Calculated properties

1. aqueous reaction with reactants H2O and Si(OH)3(SbH2) and products Si(OH)4 and SbH3, purely implicit solvation in pure water, undissociated molecules at 1 M: ωB97M-V/C-PCM//B3LYP-D4 (remark: checked against only a few measurements) ΔG of reaction (25 °C) -101.3 kJ/mol
2. Ge(111) with one Br bonded to every outermost Ge atom, etch step (*Ge)2GeBr2 + H2O(g) → (*Ge)GeBr2(OH) + *GeH (H2O breaking the Ge-Ge back bond; once the site has reacted with 1 Br2), simulation cell with a 1.25 nm² cross-section parallel to the surface: HSE06-D3(BJ)//r2SCAN+rVV10 (remark: r2SCAN+rVV10 missed its lab check on barriers; a barrierless path may exist; a higher saddle may lie on the way; an adsorbed atom starts beneath the surface; includes the strain of a crowded layer; its electronic state is in doubt; other bonds change too; the saddle covers only a later part of the step; the saddle covers only part of the step) activation barrier in the reverse direction 1.08 eV
3. AlN, Ge_Al-Ge_Al associate, charge +1, spin 1/2, about Cs symmetry, nucleus: Al with 4 N at 1.88 to 1.90 Å, 6.23 Å from the atom with the most spin, mean of 2 alike: PBEsol on HSE06 geometries (remark: this charge is never the stable one) ²⁷Al nuclear quadrupole coupling constant (NQCC) 1.79 MHz, site spin magnetisation (Voronoi-cell integration) 0.004 electrons
4. orthorhombic HfO2 in Pca2_1, orthorhombic, Y_Hf-Ta_Hf associate, ground-state structure at each charge state q: HSE06 (remark: the supercell may bias an open shell's anisotropy; not checked against measurements) formation energy shift per percent of tensile biaxial (001) strain, q = +1, at E_F = E_V -61 meV/%, formation energy strain slope, uniaxial tension ∥ [100], q = +1, E_F − E_VBM = 0 -5 meV/%
5. intergranular diffusion of H along the Σ9 (114)[1-10] symmetric tilt boundary in fcc Ir: RPBE (remark: the same calculation in r2SCAN missed its lab check) Q along [1-10] (formation + migration) 0.11 eV, Q along [22-1] (formation + migration) 0.96 eV, minimum activation energy over directions, referenced to bulk diffusion -0.20 eV, lowest grain-boundary diffusion activation energy relative to bulk, including the segregation energy -0.91 eV
6. Si, Ge_Si-Au_Si associate, net magnetization 2 μB (q = +1), 3 μB (q = 0): r²SCAN (remark: the spin is unsure; such energies were too low in their lab check) vertical emission energy for radiative electron capture at charge state +1 0.60 eV, E_abs for electron photoemission to the conduction band from q = 0 (vertical) 0.70 eV, vertical emission energy for radiative hole capture at charge state 0 0.08 eV, vertical excitation energy from the VBM to the defect level, initial charge state +1 0.18 eV
7. a shorted capacitor of wurtzite Al0.67Sc0.33N (0001) between IrO2-ended SrIrO3(001) electrodes, 8 cation planes thick, ordered alloy with zigzag chains of the rarer cation, cubic perovskite SrIrO3 strained to fit the film, single domain, polarity named as it started, planes counted from the interface that the polarization points away from: r2SCAN+rVV10 (remark: not checked against measurements; the electrode is strained by up to 5.1%; the film didn't stay uniform, so its phase and any polarization are only the starting ones; an electrode reconstructed; an interface reacted) mean net Bader charge on the cations of cation layer 1 2.25 e, mean net Bader charge on the cations of cation layer 2 2.22 e, mean net Bader charge on the cations of cation layer 3 2.23 e, mean net Bader charge on the cations of cation layer 4 2.23 e, mean net Bader charge on the cations of cation layer 5 2.23 e, mean net Bader charge on the cations of cation layer 6 2.23 e
8. near-interfacial O_i defect in an a-ZrO2/a-Al2O3 stack, 0.9 Å inward from interface 1 in amorphous Al2O3, bonded to 2 Al + 1 Zr at q = +2 and to 3 Al at q = -2, Fermi level at a-ZrO2 VBM, chemical potentials from O2 molecules: r²SCAN (remark: one site in one model; not converged with the cell's size; its depth differs with its charge; not checked against measurements) formation energy, charge state -2 3.14 eV
9. hydroxylated monoclinic ZrO2(-111), with 4.5 bridging OH per nm², O atom (in C12H10Co2O6; bonded to C, and to Zr of the surface) of reacted dicobalt hexacarbonyl tert-butylacetylene (rearranged), coverage 0.75 per nm²: r2SCAN ΔSCF on r2SCAN+rVV10 geometries (remark: not checked against measurements; other products may be lower) core-level O 1s binding-energy shift (relative to O bonded to C in gaseous CCTBA) -3.17 eV, initial-state part of the O 1s shift (relative to O bonded to C in gaseous CCTBA) -1.74 eV, final-state (screening) part of the O 1s shift (relative to O bonded to C in gaseous CCTBA) -1.43 eV
10. adsorbed nickel atom on freestanding single-layer MoS2 (2H phase) under a biaxial tensile strain of 4%: HSE06 (remark: such sites, shapes and spins missed their lab check) total magnetic moment (spin only) in charge state +1 1 μB, nearest-neighbour Ni–S distance in charge state +1 2.26 Å, height of nickel above the surface atomic plane of the 2D layer (charge state +1) 1.19 Å, atomic charge of Ni by Bader partitioning, total charge +1 0.64 e, total magnetic moment (spin only) in charge state 0 0.0 μB, nearest-neighbour Ni–S distance in charge state 0 2.13 Å
11. bare, siloxane-bridged (0001) surface of α-quartz SiO2, reaction NH3 → NH2* + H* (dissociative adsorption), calculated in a cell of 1.44 square nanometers: RPBE//r2SCAN+rVV10 (remark: r2SCAN+rVV10 missed its lab check on barriers; another bond may react more easily; may be largely strain; the saddle may be that of another motion) activation barrier, largest rise from a minimum to a saddle 2.67 eV, transition state energy E_TS referenced to the non-interacting reactants 2.92 eV, barrier of the reverse reaction (largest minimum-to-saddle energy rise) 0.35 eV, overall E_a (max. rise from any state to a later state) 2.92 eV
12. the reaction Rh(hfac)(CO)2* → Rh(CO)2* + hfac* on Rh(111) precovered with 7.6 H per nm², 1.57 nm² cell, hfac: hexafluoroacetylacetonate: harmonic transition-state theory on RPBE//rev-vdW-DF2 (remark: the barrier may be too high, as the path starts above the reactants' lowest state; may be too fast, as any rise to the separated fragments isn't counted) log10 of the forward rate constant in s⁻¹ at 200 °C 6.9, log10 of the forward rate constant in s⁻¹ at 300 °C 8.1, log10 of the forward rate constant in s⁻¹ at 400 °C 9.0, log10 of the reactive sticking coefficient at 300 °C, neglecting site blocking by the layer -11.7
13. amorphous hydrogenated silicon carbonitride (a-SiCN:H) containing 21 at.% hydrogen (Si46N32C26H28 model), reaction Si-N + HCl → Si-Cl + H-N of one molecule with one Si-N bond, single representative site, bond length 1.73 Å, nearest neighbors 1 H, 2 N and 1 C for the attacked Si and 3 Si for the leaving N, Si–N–Si angles of 123° and 126° with the breaking bond: r2SCAN+rVV10 (remark: the glass is a bond-switching model; other bonds change too; this glass's gap and easiest reactions may be those of defects; the molecule splits at another bond first; the attacked bond doesn't fully break) ZPE correction to the reaction energy (from the gas-phase molecule and pristine glass) 0.20 eV
14. gaseous Hf(iPr)(NMe2)3, name: tris(dimethylamido)(isopropyl)hafnium: binary-encounter-Bethe (BEB) theory on G0W0 levels//ωB97X-D3(BJ) (remark: not checked against measurements) electron-impact ionisation rate coefficient for Maxwellian electrons at kT = 2 eV 1.8e-15 m³/s, electron-impact ionisation rate coefficient for Maxwellian electrons at kT = 3 eV 1.1e-14 m³/s, electron-impact ionisation rate coefficient for Maxwellian electrons at kT = 5 eV 6.4e-14 m³/s, electron-impact ionisation rate coefficient for Maxwellian electrons at kT = 10 eV 3e-13 m³/s
15. the aqueous cleavage of the Si-O bond of Si(OSiH3)(OH)2-OSiH3 (a cluster model of SiO2) by OH⁻, no further explicit waters, etchant at 1 mol/L, associative path: ωB97M-V/C-PCM//B3LYP-D4 (remark: this method missed its lab check; the change with temperature is unreliable; with so few waters the barrier may be far off) log10 of the per-bond transition state theory rate in s⁻¹ at 80 °C in 1 M etchant 5.3
16. aqueous equilibrium [Ag(C2O4)(H2O)2]⁻ ⇌ [Ag(C2O4)(OH)]²⁻ + H2O + H⁺, ligand, in any protonation state: oxalate: DLPNO-CCSD(T)/CBS//B3LYP-D4 plus ωB97M-V/SMD solvation with no outer waters and a literature proton hydration energy (remark: the same calculation in ωB97M-V/SMD missed its lab check; the method's mean absolute error on like measurements is 4.4 log units) pK_a at 25 °C 11.9
17. Mn_5 cluster on Ru(0001) with a 1/4 ML (2×2) O overlayer in hcp hollow sites: r2SCAN+rVV10 (remark: the slab's magnetism may be an artefact; this method missed its lab check; reactions weren't searched for, so a lower one may exist) energy difference E(surface bonds broken) − E(lowest intact form) -3.80 eV
18. gas-phase oxygen atom transfer (OAT) reaction of IrCl(CO)2 with N2O forming IrOCl(CO)2 and N2: ωB97X-D3(BJ) entropy of activation at 298 K and 1 bar relative to the separated reactants on the triplet path -133.1 J/(mol K), change in zero-point energy on going from the free reactants to the triplet transition state -8.8 kJ/mol
19. monoclinic InGaZnO4 in P2/m, monoclinic, W_In defect, Ga and Zn ordered in rows, charge +2, spin 1/2, on the In site with 6 O at a mean 2.19 Å, about Ci symmetry, nucleus: Ga with 5 O at 1.86 to 2.11 Å, 3.64 Å from the atom with the most spin, mean of 2 alike: HSE06 (remark: sensitive to the k-mesh) nuclear quadrupole coupling constant (NQCC) of gallium-69 21.8 MHz, asymmetry of the EFG tensor 0.05, site spin magnetisation (Voronoi-cell integration) 0.003 electrons, spin-up minus spin-down s occupation in the atom's PAW sphere 0.002 electrons, net p-electron spin within the atom's projector augmented-wave sphere 0.002 electrons
20. formation of RhH2(CH3)(PF3)3 from RhH(PF3)3 and CH4 by gas-phase oxidative addition: ωB97X-D3(BJ) Rh partial charge in the first reactant (Hirshfeld scheme) -0.06 e, length of the carbon–hydrogen bond that reacts in the second reactant 1.10 Å, Mayer bond order in reactant 2 of the C–H bond involved in the reaction 1.00, Hirshfeld (stockholder) charge of carbon in the second reactant -0.17 e
21. bilayer of boron phosphide on WSSe (S-W-Se from the bottom) sliding from AbA Ba to AbA Cb stacking, stacking sequence read from the bottom up, capital letters denote anions, lattice-matched by strain: r2SCAN+rVV10 (remark: not checked against measurements) lattice parameter a 3.217 Å, biaxial lattice strain of the WSSe layer (S-W-Se upward from the bottom) -0.62 %, absolute electrostatic potential step across an isolated WSSe layer on this lattice 0.722 V, biaxial strain of the boron phosphide layer 0.56 %, shift in the vacuum electrostatic potential step, Δ(V_above − V_below) 87.0 mV, switchable P_2D (half the absolute change in vertical dipole per area) 0.385 pC/m
22. reaction Mo((CH3)3CN)2Cl2* → Mo((CH3)3CN)2Cl* + Cl* on Mo(110) precovered with 5.7 CH3 per nm², 1.75 nm² of surface per periodic cell: harmonic transition-state theory on r2SCAN+rVV10//rev-vdW-DF2 (remark: the same calculation in rev-vdW-DF2 missed its lab check on clean surfaces' barriers; a ligand has nearly left the adsorbed molecule; the saddle has no imaginary mode on a rigid slab; may be too fast, as any rise to the separated fragments isn't counted) log10 of the forward rate constant in s⁻¹ at 200 °C 9.7, log10 of the forward rate constant in s⁻¹ at 300 °C 10.2, log10 of the forward rate constant in s⁻¹ at 400 °C 10.5
23. bare (010) surface of NiSi (space group Pnma, b < a and b < c), Sn atom (bonded to 4 N, and to Si and Ni of the surface) of intact adsorbed Sn(NMe2)4, surface coverage 0.44 nm⁻²: r2SCAN ΔSCF on r2SCAN+rVV10 geometries (remark: not checked against measurements; the thin slab distorts; the surface is metastable, as it has a lower form; at best metastable, as a reacted form is lower) core-level Sn 3d5/2 binding-energy shift (relative to Sn bonded to 4 N in gaseous Sn(NMe2)4, after adding the adsorbate-free surface's work function) -1.59 eV, initial-state part of the Sn 3d5/2 shift (relative to Sn bonded to 4 N in gaseous Sn(NMe2)4, after adding the adsorbate-free surface's work function) 0.70 eV, final-state (screening) part of the Sn 3d5/2 shift (relative to Sn bonded to 4 N in gaseous Sn(NMe2)4, after adding the adsorbate-free surface's work function) -2.29 eV
24. cubic Pd in Fm-3m, cubic, F_i defect, most favorable position, F 4-fold coordinated by Pd, with respect to F in gaseous F2: r²SCAN (remark: not checked against measurements; run without spin, though r2SCAN would give the crystal moments) energy of solution ΔE_sol (ZPE not included) 0.95 eV, dissolution energy including zero-point vibrational energy 0.98 eV
25. a-InGaZnO (In:Ga:Zn = 3:1:1), O atom (bonded to 2 In, 1 Ga and 1 Zn; 3.47 Å from the defect) at an O vacancy (charge +2; the missing O was bonded to 3 In and 1 Zn; nearest metals In at 2.2 Å, In at 2.4 Å, Zn at 2.7 Å, In at 2.7 Å and Zn at 2.9 Å): HSE06 on r2SCAN geometries (remark: such values missed their lab check; a learned potential made the glass; the sign means little, as η is near 1) ¹⁷O NMR quadrupolar coupling parameter C_Q -2.12 MHz
26. GaN, Mn_Ga-Al_Ga associate, charge 0, spin 2, about Cs symmetry, nucleus: Mn with 4 N at 1.95 to 2.02 Å, part of the defect and with the most spin: HSE06 site spin magnetisation (Voronoi-cell integration) 3.820 electrons, spin-up minus spin-down s occupation in the atom's PAW sphere 0.025 electrons, net p-electron spin within the atom's projector augmented-wave sphere 0.056 electrons, d-projected spin magnetization within the atom's PAW sphere 3.647 electrons
27. amorphous In-Ga-Zn oxide (In:Ga:Zn = 3:2:1), O atom (bonded to 2 In and 2 Ga; 3.31 Å from the defect) at an O vacancy with one H 6.8 Å away (charge +1; as H on metal; the missing O was bonded to 2 In, 1 Ga and 1 Zn; the metals nearest to the vacant site are Zn at 1.9 Å, In at 1.9 Å, Ga at 2.3 Å, In at 2.5 Å and In at 3.4 Å): r²SCAN (remark: such values missed their lab check; a learned potential made the glass; includes a lasting rearrangement of the glass) ¹⁷O NMR quadrupolar coupling parameter C_Q 2.95 MHz, asymmetry η_Q of the quadrupole coupling tensor 0.64
28. Au impurity at the coincidence interface of (110)-oriented Mo and (0001)-oriented Ru, solute coverage 1 atom per 1.05 nm², 15:16 coincidence cell, 24.7° rotation, Ru strained 3% and 0.9%: r²SCAN (remark: not checked against measurements; an idealized interface, with no sites tried inside the Ru) impurity segregation energy at the cleaved Ru surface with respect to a substitutional site in the Mo bulk (negative values favour segregation) -1.40 eV
29. a-InGaZnO (In:Ga:Zn = 1:4:1), O atom (bonded to 2 Ga and 1 Zn; 3.08 Å from the defect) at an O vacancy (charge +2; the missing O was bonded to 1 In and 2 Ga; nearest metals Ga at 2.6 Å, In at 2.6 Å, Ga at 2.8 Å, Ga at 3.0 Å and Ga at 3.2 Å): LAK on r2SCAN geometries (remark: such values missed their lab check; a learned potential made the glass) ¹⁷O NMR quadrupolar coupling parameter C_Q 4.40 MHz
30. clean Ta(110), ordered monolayer of the amine C6H7N (R-NH2 → RNH2*, R = phenyl), 3.72 molecules/nm², 2 per cell: optB88-vdW on rev-vdW-DF2 geometries (remark: not checked against measurements; a ring has leant over, and binds through its carbons) reaction energy per molecule relative to the uncoated surface and gas-phase molecules (negative = favorable) -1.63 eV
31. 4H-SiC, P_Si-Mg_Si associate, ground-state structure at each charge state q: HSE06 (remark: not checked against measurements) trap level E_t − E_v (0/1−) 0.84 eV, rate of change with pressure of E_T − E_V for the (0/-1) level 1 meV/GPa, d(E_C − E_T)/dp, 0/-1 level 1 meV/GPa
32. entrance-channel complex of the gas-phase RhCl(CO)2 + H2S → RhH(SH)Cl(CO)2 oxidative addition, multiplicity = 1: PBE0-D3(BJ)//ωB97X-D3(BJ) (remark: not checked against measurements) 298 K enthalpy referenced to the isolated reactants -112.1 kJ/mol